First-principles data

When O-adsorbed CuAl₂(001) (θ phase, Al-terminated, one adatom per supercell) (slab supercell with a 144 Å² surface area per side) is calculated with PBEsol + Boltzmann transport (remark: the same calculation in r2SCAN missed its lab check on pure metals), the complement of the specularity parameter, 1 - p (0 for specular scattering) is 0.326, the thickness-normalized surface resistivity contribution, Δρ·t per surface, thick film is 6.19 μΩ cm nm, the diffuse surface scattering cross section per defect is 22.1 Å² and the rise in ρd above the clean-surface value, normalised to one defect per nm² is 4.20 μΩ cm nm.
When (110) face of CsCl-type NiAl with an isolated Al adatom in each surface cell (slab supercell with a 93 Å² surface area per side) is calculated with PBEsol + Boltzmann transport (remark: the same calculation in r2SCAN missed its lab check on pure metals), the complement of the specularity parameter, 1 - p (0 for specular scattering) is 0.425, the excess resistivity × film thickness per surface, thick-film limit, mean over current directions is 5.86 μΩ cm nm, the resistivity increase due to surface scattering times film thickness, per surface, for thick films carrying current along [001] is 4.53 μΩ cm nm, the resistivity increase due to surface scattering times film thickness, per surface, for thick films carrying current along [1-10] is 7.18 μΩ cm nm, the diffuse surface scattering cross section per defect is 21.6 Å² and the rise in ρd above the clean-surface value, normalised to one defect per nm² is 2.98 μΩ cm nm.
We ran LAK + Boltzmann transport on fcc Ir(110) with one adsorbed C atom per cell (125 Å² surface cell) (remark: the same calculation in r2SCAN missed its lab check) and found that its complement of the specularity parameter, 1 - p (0 for specular scattering) is 0.618, its excess resistivity × film thickness per surface, thick-film limit, mean over current directions is 4.38 μΩ cm nm, its resistivity increase due to surface scattering times film thickness, per surface, for thick films carrying current along [1-10] is 3.40 μΩ cm nm, its resistivity increase due to surface scattering times film thickness, per surface, for thick films carrying current along [001] is 5.37 μΩ cm nm, its diffuse surface scattering cross section per defect is 16.9 Å² and its rise in ρd above the clean-surface value, normalised to one defect per nm² is 1.19 μΩ cm nm.
We ran LAK + Boltzmann transport on bcc Mo(211) with one adsorbed C atom per cell (146 Å² surface cell) (remark: the same calculation in r2SCAN missed its lab check) and found that its complement of the specularity parameter, 1 - p (0 for specular scattering) is 0.603, its excess resistivity × film thickness per surface, thick-film limit, mean over current directions is 7.15 μΩ cm nm, its resistivity increase due to surface scattering times film thickness, per surface, for thick films carrying current along [1-1-1] is 6.26 μΩ cm nm, its resistivity increase due to surface scattering times film thickness, per surface, for thick films carrying current along [01-1] is 8.03 μΩ cm nm, its diffuse surface scattering cross section per defect is 34.7 Å² and its rise in ρd above the clean-surface value, normalised to one defect per nm² is 4.12 μΩ cm nm.
When O-covered bcc W(110) (15.8 O/nm², random deposition followed by annealing) (averaged over 2 independent structures, in-plane cell area 114 Å²) is calculated with r²SCAN + Boltzmann transport (remark: this method missed its lab check), the complement of the specularity parameter, 1 - p (0 for specular scattering) is 0.506, the excess resistivity × film thickness per surface, thick-film limit, mean over current directions is 7.36 μΩ cm nm, the resistivity increase due to surface scattering times film thickness, per surface, for thick films carrying current along [001] is 9.86 μΩ cm nm and the resistivity increase due to surface scattering times film thickness, per surface, for thick films carrying current along [1-10] is 4.87 μΩ cm nm.
We ran r²SCAN + Boltzmann transport on hcp Ru(10-10) roughened by 0.25 monolayer of its own atoms on random lattice sites (mean of 2 samples, cut with its top layer 0.78 Å above the next, 92 Å² surface cell) (remark: this method missed its lab check) and found that its complement of the specularity parameter, 1 - p (0 for specular scattering) is 0.849, its excess resistivity × film thickness per surface, thick-film limit, mean over current directions is 5.74 μΩ cm nm, its resistivity increase due to surface scattering times film thickness, per surface, for thick films carrying current along [1-210] is 7.78 μΩ cm nm and its resistivity increase due to surface scattering times film thickness, per surface, for thick films carrying current along [0001] is 3.70 μΩ cm nm.
When H/Cu(100) (fcc Cu) at 7.8 H atoms/nm² after random deposition and annealing (averaged over 2 independent structures, in-plane cell area 102 Å²) is calculated with PBEsol + Boltzmann transport (remark: the same calculation in r2SCAN missed its lab check; the samples are probably one ordered structure), the complement of the specularity parameter, 1 - p (0 for specular scattering) is 0.687 and the thickness-normalized surface resistivity contribution, Δρ·t per surface, thick film is 7.88 μΩ cm nm.
We ran LAK + Boltzmann transport on Al-terminated CsCl-type RuAl(100) with a flat, clean surface (142 Å² surface cell) (remark: the same calculation in r2SCAN missed its lab check on pure metals) and found that its complement of the specularity parameter, 1 - p (0 for specular scattering) is 0.014, its thickness-normalized surface resistivity contribution, Δρ·t per surface, thick film is 0.12 μΩ cm nm, its unrelaxed 1 − p, with p the Fuchs specularity parameter (0 for specular reflection) is 0.063 and its (ρ − ρ_bulk)·d per surface of a thick film in the fully diffuse limit is 8.22 μΩ cm nm.
When Si-terminated fluorite CoSi2(100) with a flat, clean surface (slab supercell with a 113 Å² surface area per side) is calculated with LAK + Boltzmann transport (remark: the same calculation in r2SCAN missed its lab check on pure metals; the bare face reconstructs in this cell), the complement of the specularity parameter, 1 - p (0 for specular scattering) is 0.641, the thickness-normalized surface resistivity contribution, Δρ·t per surface, thick film is 10.43 μΩ cm nm, the unrelaxed 1 − p, with p the Fuchs specularity parameter (0 for specular reflection) is 0.054 and the (ρ − ρ_bulk)·d per surface of a thick film in the fully diffuse limit is 16.28 μΩ cm nm.